## HfO<sub>2</sub> with the antipolar Pbca structure, in-plane lattice fixed to the polar phase's (111) plane at +1% biaxial strain, most stable orientation of this phase
LDA results
remark: not checked against measurements
smallest of the three pseudocubic lattice parameters: 4.981 Å
intermediate pseudocubic lattice parameter: 5.018 Å
longest pseudocubic lattice parameter: 5.200 Å

## tetragonal (P42/nmc) HfO<sub>2</sub> co-doped with Gd on 6.25% and Si on 3.12% of the cation sites, with compensating vacancies on 1.56% of the O sites, zero stress, one Hf<sub>29</sub>Gd<sub>2</sub>SiO<sub>63</sub> special quasirandom structure (SQS)
r2SCAN+rVV10 results
remark: not checked against measurements; the tetragonal cell is distorted, and is tetragonal only on average; the atoms moved further after the cell was relaxed, which leaves some stress
smallest of the three pseudocubic lattice parameters: 5.075 Å
intermediate pseudocubic lattice parameter: 5.075 Å
longest pseudocubic lattice parameter: 5.148 Å

## antipolar orthorhombic (Pbca) Hf0.5Zr0.5O2 with Gd on 12.5% of the cation sites, Si on 6.25% of the cation sites and compensating vacancies on 3.12% of the O sites, stress-free, one quasi-random Hf13Zr13Gd4Si2O62 cell
LDA results
remark: not checked against measurements
smallest of the three pseudocubic lattice parameters: 5.026 Å
intermediate pseudocubic lattice parameter: 5.060 Å
longest pseudocubic lattice parameter: 5.157 Å

## monoclinic polymorph of HfO<sub>2</sub> (P21/c) with 25% overall cation-site Zr occupancy built up by filling adjacent cation layers in turn parallel to the bc plane of the polar phase, fully relaxed Hf<sub>24</sub>Zr<sub>8</sub>O<sub>64</sub> supercell
HSE06 results
smallest of the three pseudocubic lattice parameters: 5.132 Å
intermediate pseudocubic lattice parameter: 5.180 Å
longest pseudocubic lattice parameter: 5.307 Å

## Zn-doped, O-deficient tetragonal Hf<sub>0.5</sub>Zr<sub>0.5</sub>O<sub>2</sub> (P42/nmc) with Zn on 6.25% of cation sites and compensating vacancies on 3.12% of O sites, zero stress, one Hf<sub>15</sub>Zr<sub>15</sub>Zn<sub>2</sub>O<sub>62</sub> special quasirandom structure (SQS)
LDA results
remark: not checked against measurements
smallest of the three pseudocubic lattice parameters: 5.018 Å
intermediate pseudocubic lattice parameter: 5.025 Å
longest pseudocubic lattice parameter: 5.091 Å

## P21/c Hf<sub>0.5</sub>Zr<sub>0.5</sub>O<sub>2</sub> with 6.25% of the cations replaced by Al, charge-balanced by O vacancies at 1.56% site concentration, polar-phase (001) in-plane lattice, ε<sub>∥</sub> = -3%, this phase in its lowest-energy epitaxial orientation, single quasirandom Hf<sub>15</sub>Zr<sub>15</sub>Al<sub>2</sub>O<sub>63</sub> supercell
LDA results
remark: not checked against measurements
smallest of the three pseudocubic lattice parameters: 4.828 Å
intermediate pseudocubic lattice parameter: 5.023 Å
longest pseudocubic lattice parameter: 5.342 Å

## Al,Ta co-doped antipolar orthorhombic Pbca HfO<sub>2</sub> with 12.5% Al and 12.5% Ta on the cation sites, zero stress, one Hf<sub>24</sub>Al<sub>4</sub>Ta<sub>4</sub>O<sub>64</sub> special quasirandom structure (SQS)
PBEsol results
remark: not checked against measurements
smallest of the three pseudocubic lattice parameters: 4.929 Å
intermediate pseudocubic lattice parameter: 5.002 Å
longest pseudocubic lattice parameter: 5.160 Å

## Lu-doped, O-deficient tetragonal Hf<sub>0.5</sub>Zr<sub>0.5</sub>O<sub>2</sub> (P42/nmc) with Lu on 6.25% of cation sites and compensating vacancies on 1.56% of O sites, polar-phase (111) in-plane lattice, ε<sub>∥</sub> = 0%, this phase in its lowest-energy epitaxial orientation, single quasirandom Hf<sub>15</sub>Zr<sub>15</sub>Lu<sub>2</sub>O<sub>63</sub> supercell
LDA results
remark: not checked against measurements
smallest of the three pseudocubic lattice parameters: 5.025 Å
intermediate pseudocubic lattice parameter: 5.037 Å
longest pseudocubic lattice parameter: 5.108 Å

## La-doped, O-deficient tetragonal Hf<sub>0.75</sub>Zr<sub>0.25</sub>O<sub>2</sub> (P42/nmc) with La on 6.25% of cation sites and compensating vacancies on 1.56% of O sites, zero stress, one Hf<sub>23</sub>Zr<sub>7</sub>La<sub>2</sub>O<sub>63</sub> special quasirandom structure (SQS)
r²SCAN results
remark: not checked against measurements; the tetragonal cell is distorted, and is tetragonal only on average
smallest of the three pseudocubic lattice parameters: 5.124 Å
intermediate pseudocubic lattice parameter: 5.130 Å
longest pseudocubic lattice parameter: 5.201 Å

## antipolar orthorhombic ZrO<sub>2</sub> (Pbca) with 12.5 cat.% Al, 6.25 cat.% Si and charge-compensating oxygen vacancies (3.12% of O sites), zero stress, one Zr<sub>26</sub>Al<sub>4</sub>Si<sub>2</sub>O<sub>62</sub> special quasirandom structure (SQS)
r²SCAN results
remark: not checked against measurements
smallest of the three pseudocubic lattice parameters: 5.009 Å
intermediate pseudocubic lattice parameter: 5.059 Å
longest pseudocubic lattice parameter: 5.157 Å

## cerium-doped HfO<sub>2</sub>, monoclinic P21/c polymorph, 6.25% cation-site doping, polar-phase (111) in-plane lattice, ε<sub>∥</sub> = -2%, this phase in its lowest-energy epitaxial orientation, single quasirandom Hf<sub>30</sub>Ce<sub>2</sub>O<sub>64</sub> supercell
LDA results
remark: not checked against measurements; the monoclinic phase is strongly distorted
smallest of the three pseudocubic lattice parameters: 4.997 Å
intermediate pseudocubic lattice parameter: 5.116 Å
longest pseudocubic lattice parameter: 5.294 Å

## Hf<sub>0.25</sub>Zr<sub>0.75</sub>O<sub>2</sub> in the monoclinic P21/c structure with 4.69% O-site vacancies, uncompensated, zero stress, one Zr<sub>24</sub>Hf<sub>8</sub>O<sub>61</sub> special quasirandom structure (SQS)
HSE06 results
remark: not checked against measurements
smallest of the three pseudocubic lattice parameters: 5.140 Å
intermediate pseudocubic lattice parameter: 5.190 Å
longest pseudocubic lattice parameter: 5.302 Å

## antipolar orthorhombic (Pbca) ZrO<sub>2</sub> doped with 6.25 cat.% Ti, polar-phase (001) in-plane lattice, ε<sub>∥</sub> = +3%, this phase in its lowest-energy epitaxial orientation, single quasirandom Zr<sub>30</sub>Ti<sub>2</sub>O<sub>64</sub> supercell
r²SCAN results
remark: not checked against measurements
smallest of the three pseudocubic lattice parameters: 4.900 Å
intermediate pseudocubic lattice parameter: 5.204 Å
longest pseudocubic lattice parameter: 5.446 Å

## antipolar orthorhombic (Pbca) ZrO2 with In on 6.25% of the cation sites and compensating vacancies on 1.56% of the O sites, stress-free, one quasi-random Zr30In2O63 cell
LDA results
remark: not checked against measurements
smallest of the three pseudocubic lattice parameters: 4.994 Å
intermediate pseudocubic lattice parameter: 5.051 Å
longest pseudocubic lattice parameter: 5.211 Å

## antipolar orthorhombic (Pbca) Hf<sub>0.5</sub>Zr<sub>0.5</sub>O<sub>2</sub> doped with 6.25 cat.% Sr, charge-compensated by oxygen vacancies on 3.12% of the O sites, zero stress, one Hf<sub>15</sub>Zr<sub>15</sub>Sr<sub>2</sub>O<sub>62</sub> special quasirandom structure (SQS)
r2SCAN+rVV10 results
remark: not checked against measurements
smallest of the three pseudocubic lattice parameters: 5.015 Å
intermediate pseudocubic lattice parameter: 5.115 Å
longest pseudocubic lattice parameter: 5.268 Å

## monoclinic (P21/c) Hf<sub>0.5</sub>Zr<sub>0.5</sub>O<sub>2</sub> where La and Si occupy 6.25% and 3.12% of the cation sites and compensating vacancies occupy 1.56% of the O sites, zero stress, one Zr<sub>15</sub>Hf<sub>14</sub>La<sub>2</sub>SiO<sub>63</sub> special quasirandom structure (SQS)
HSE06 results
remark: not checked against measurements
smallest of the three pseudocubic lattice parameters: 5.191 Å
intermediate pseudocubic lattice parameter: 5.200 Å
longest pseudocubic lattice parameter: 5.364 Å

## antipolar o-Hf<sub>0.25</sub>Zr<sub>0.75</sub>O<sub>2</sub> (Pbca) with uncompensated V_O on 1.56% of O sites, zero stress, one Zr<sub>24</sub>Hf<sub>8</sub>O<sub>63</sub> special quasirandom structure (SQS)
r2SCAN+rVV10 results
remark: not checked against measurements
smallest of the three pseudocubic lattice parameters: 5.022 Å
intermediate pseudocubic lattice parameter: 5.065 Å
longest pseudocubic lattice parameter: 5.250 Å

## monoclinic (P21/c) Hf0.5Zr0.5O2 with Ti on 9.38% of the cation sites, stress-free, one quasi-random Zr15Hf14Ti3O64 cell
HSE06 results
remark: not checked against measurements
smallest of the three pseudocubic lattice parameters: 5.110 Å
intermediate pseudocubic lattice parameter: 5.156 Å
longest pseudocubic lattice parameter: 5.304 Å

## tetragonal (P42/nmc) Hf<sub>0.5</sub>Zr<sub>0.5</sub>O<sub>2</sub> co-doped with La on 6.25% and Ti on 3.12% of the cation sites, with compensating vacancies on 1.56% of the O sites, zero stress, one Zr<sub>15</sub>Hf<sub>14</sub>La<sub>2</sub>TiO<sub>63</sub> special quasirandom structure (SQS)
PBEsol results
remark: not checked against measurements
smallest of the three pseudocubic lattice parameters: 5.095 Å
intermediate pseudocubic lattice parameter: 5.115 Å
longest pseudocubic lattice parameter: 5.180 Å

## monoclinic (P21/c) ZrO2 with Ca on 3.12% of the cation sites, compensating vacancies on 1.56% of the O sites and uncompensated vacancies on 3.12% of the O sites, stress-free, one quasi-random Zr31CaO61 cell
LDA results
remark: not checked against measurements; only r2SCAN+rVV10 found the lowest electronic state
smallest of the three pseudocubic lattice parameters: 5.088 Å
intermediate pseudocubic lattice parameter: 5.177 Å
longest pseudocubic lattice parameter: 5.237 Å

## monoclinic (P21/c) Hf0.5Zr0.5O2 with Be on 3.12% of the cation sites and compensating vacancies on 1.56% of the O sites, clamped to the polar phase's (001) plane at 0% biaxial strain, in its own lowest orientation, one quasi-random Zr16Hf15BeO63 cell
PBEsol results
remark: not checked against measurements
smallest of the three pseudocubic lattice parameters: 5.033 Å
intermediate pseudocubic lattice parameter: 5.237 Å
longest pseudocubic lattice parameter: 5.274 Å

## m-HfO<sub>2</sub> (space group P21/c) with substitutional Nb at 12.5% of cation sites and N at 6.25% of anion sites, zero stress, one Hf<sub>28</sub>Nb<sub>4</sub>O<sub>60</sub>N<sub>4</sub> special quasirandom structure (SQS)
r²SCAN results
remark: not checked against measurements
smallest of the three pseudocubic lattice parameters: 5.097 Å
intermediate pseudocubic lattice parameter: 5.161 Å
longest pseudocubic lattice parameter: 5.291 Å

## Ba-doped, O-deficient tetragonal HfO<sub>2</sub> (P42/nmc) with Ba on 3.12% of cation sites and compensating vacancies on 1.56% of O sites, polar-phase (111) in-plane lattice, ε<sub>∥</sub> = -3%, this phase in its lowest-energy epitaxial orientation, single quasirandom Hf<sub>31</sub>BaO<sub>63</sub> supercell
PBEsol results
remark: not checked against measurements; the tetragonal cell is distorted, and is tetragonal only on average
smallest of the three pseudocubic lattice parameters: 5.058 Å
intermediate pseudocubic lattice parameter: 5.089 Å
longest pseudocubic lattice parameter: 5.127 Å

## silicon-doped HfO<sub>2</sub>, monoclinic P21/c polymorph, 6.25% cation-site doping, polar-phase (001) in-plane lattice, ε<sub>∥</sub> = -1%, this phase in its lowest-energy epitaxial orientation, single quasirandom Hf<sub>30</sub>Si<sub>2</sub>O<sub>64</sub> supercell
r²SCAN results
remark: not checked against measurements; the monoclinic phase is strongly distorted
smallest of the three pseudocubic lattice parameters: 4.947 Å
intermediate pseudocubic lattice parameter: 5.245 Å
longest pseudocubic lattice parameter: 5.383 Å

## monoclinic HfO<sub>2</sub> (P21/c) containing P substituents at 12.5% of cation sites, with charge neutrality kept by cation vacancies at 3.12% of cation sites, zero stress, one Hf<sub>27</sub>P<sub>4</sub>O<sub>64</sub> special quasirandom structure (SQS)
r2SCAN+rVV10 results
remark: not checked against measurements
smallest of the three pseudocubic lattice parameters: 5.104 Å
intermediate pseudocubic lattice parameter: 5.121 Å
longest pseudocubic lattice parameter: 5.301 Å

## tetragonal (P42/nmc) Hf0.5Zr0.5O2 with Gd on 6.25% of the cation sites and Ta on 6.25% of the cation sites, stress-free, one quasi-random Hf14Zr14Gd2Ta2O64 cell
HSE06 results
remark: not checked against measurements; the tetragonal cell is distorted, and is tetragonal only on average
smallest of the three pseudocubic lattice parameters: 5.092 Å
intermediate pseudocubic lattice parameter: 5.095 Å
longest pseudocubic lattice parameter: 5.252 Å

## antipolar orthorhombic (Pbca) Hf<sub>0.5</sub>Zr<sub>0.5</sub>O<sub>2</sub> doped with 6.25 cat.% Sc, charge-compensated by oxygen vacancies on 1.56% of the O sites, polar-phase (111) in-plane lattice, ε<sub>∥</sub> = +1%, this phase in its lowest-energy epitaxial orientation, single quasirandom Hf<sub>15</sub>Zr<sub>15</sub>Sc<sub>2</sub>O<sub>63</sub> supercell
PBEsol results
remark: not checked against measurements
smallest of the three pseudocubic lattice parameters: 5.033 Å
intermediate pseudocubic lattice parameter: 5.096 Å
longest pseudocubic lattice parameter: 5.243 Å

## La-doped, O-deficient tetragonal ZrO<sub>2</sub> (P42/nmc) with La on 12.5% of cation sites and compensating vacancies on 3.12% of O sites, polar-phase (111) in-plane lattice, ε<sub>∥</sub> = -2%, this phase in its lowest-energy epitaxial orientation, single quasirandom Zr<sub>28</sub>La<sub>4</sub>O<sub>62</sub> supercell
r²SCAN results
remark: not checked against measurements; the tetragonal cell is distorted, and is tetragonal only on average
smallest of the three pseudocubic lattice parameters: 5.150 Å
intermediate pseudocubic lattice parameter: 5.164 Å
longest pseudocubic lattice parameter: 5.260 Å

## Y-doped, O-deficient tetragonal ZrO<sub>2</sub> (P42/nmc) with Y on 12.5% of cation sites and compensating vacancies on 3.12% of O sites, polar-phase (111) in-plane lattice, ε<sub>∥</sub> = 0%, this phase in its lowest-energy epitaxial orientation, single quasirandom Zr<sub>28</sub>Y<sub>4</sub>O<sub>62</sub> supercell
r2SCAN+rVV10 results
remark: not checked against measurements; the tetragonal cell is distorted, and is tetragonal only on average
smallest of the three pseudocubic lattice parameters: 5.147 Å
intermediate pseudocubic lattice parameter: 5.154 Å
longest pseudocubic lattice parameter: 5.154 Å

## non-polar orthorhombic (Pbcn) HfO2 with Lu on 3.12% of the cation sites and Nb on 3.12% of the cation sites, stress-free, one quasi-random Hf30LuNbO64 cell
PBEsol results
remark: not checked against measurements
smallest of the three pseudocubic lattice parameters: 4.907 Å
intermediate pseudocubic lattice parameter: 5.201 Å
longest pseudocubic lattice parameter: 5.719 Å

## P21/c HfO<sub>2</sub> with 18.8% of the cations replaced by Sc, charge-balanced by O vacancies at 4.69% site concentration, zero stress, one Hf<sub>26</sub>Sc<sub>6</sub>O<sub>61</sub> special quasirandom structure (SQS)
HSE06 results
remark: not checked against measurements
smallest of the three pseudocubic lattice parameters: 5.145 Å
intermediate pseudocubic lattice parameter: 5.156 Å
longest pseudocubic lattice parameter: 5.281 Å

## antipolar o-HfO<sub>2</sub> (Pbca) containing 12.5 cation% Si in successively filled adjacent cation layers perpendicular to [010] of the polar phase, fully relaxed Hf<sub>28</sub>Si<sub>4</sub>O<sub>64</sub> supercell
r²SCAN results
remark: not checked against measurements
smallest of the three pseudocubic lattice parameters: 4.951 Å
intermediate pseudocubic lattice parameter: 5.073 Å
longest pseudocubic lattice parameter: 5.181 Å